GGA-PBEsol predicts that the band of the wag of SiH2 bonded to Cl and Si (one mode per cell) at the reacting site after the step SiH2Cl2(g) → SiH2Cl* + Cl* (at an adatom and the nearest rest atom (bare Si and bare Si)) on clean Si(111)-2×2 with adatoms (1.5 nm² cell) (remark: not checked against measurements; the product may have lower forms) has an IIR per cell (E ⊥ surface) of 49 km/mol.